Simulation summary

* GaS2 (P1): r2SCAN meta-GGA lattice constant a 3.699 Å, lattice constant c 6.838 Å, density 3.219 g/cm³, mean distance to the nearest neighbour 2.181 Å, mean distance from S to its 2 nearest neighbours 2.233 Å
* Heusler HfNi2Al (Fm-3m): DFT (PBEsol) density of states within about 0.2 eV of the Fermi level 0.709 states/eV per atom, mean Fermi velocity 3.821 10⁵ m/s, Drude plasma energy (mean over directions) 4.717 eV, resistivity times mean free path, ρλ (mean over directions) 9.467 10⁻¹⁶ Ω m²
* Sc2InN (P63/mmc): DFT (PBEsol) energy of formation -1.29 eV/atom
* L10 CoPt (No. 123): r2SCAN meta-GGA (remark: without LO-TO splitting) top optical phonon 207 cm-1
* Bi4Te4SeS (No. 10), lattice parameters set to Sn4Te4SeS values: rVV10 lowest optical phonon at the zone centre (negative if imaginary) 39.17 cm⁻¹
* Sn2CGe (P63mc), -2.4% biaxial strain in the (10-10) plane: r2SCAN meta-GGA (remark: without LO-TO splitting) top optical phonon 572 cm-1
* Y4AsBiSb2 (No. 65): r2SCAN meta-GGA density of states within about 0.4 eV of the Fermi level 0.133 states/eV per atom, highest zone-centre vibration of the computed cell 190.7 cm⁻¹, energy of mixing from Y4AsSb3 and Y4AsBi3 in the Cmmm structure -6.379 meV/atom
* Sn2Cd3Se2Te3 (No. 160): r²SCAN+rVV10 volume 27.1 Å³/atom
* BiSbO3 (No. 33): r²SCAN+D3(BJ) hole mass (harmonic mean over directions) 1.250 m_e
* WMo2O8 (No. 164), biaxial ε_∥ = -3%, (0001) plane: r²SCAN+rVV10 strain normal to the (0001) plane 5.463 %
* Ti2Pt2GeSi (R3m), -3% biaxial strain in the (0001) plane: r2SCAN meta-GGA lattice constant a 4.051 Å, lattice constant c 41.95 Å, density 9.805 g/cm³, mean distance to the nearest neighbour 2.510 Å, shortest distance from Ge to its first shell of neighbours 2.524 Å, longest distance from Ge to its first shell of neighbours 2.612 Å
* Sr2ScSbO6 (No. 87): DFT (PBEsol) mean electron mass 0.60 m_e
* A-type Y2O3 (P-3m1), +5.4% shear strain between [0001] and [11-20]: r2SCAN meta-GGA computed smallest direct gap 5.084 eV; vs observed: unstrained Y2O3 (cubic, Ia-3): band gap = 5.6 eV
* ordered AlP0.6As0.4 (No. 119): r2SCAN meta-GGA energy of formation -0.70 eV/atom
* Hf4PtCu (P4/mmm): SevenNet-0 (machine-learned potential) (remark: without LO-TO splitting) top optical phonon 141 cm-1
* Ag3CuCl4 (No. 121), biaxial ε_∥ = +2.4%, (100) plane: HSE06 hybrid DFT lattice constant c 12.02 Å, density 4.271 g/cm³, mean distance to the nearest neighbour 2.466 Å, shortest distance from Ag to its first shell of neighbours 2.625 Å, longest distance from Ag to its first shell of neighbours 2.631 Å, strain normal to the (100) plane -4.187 %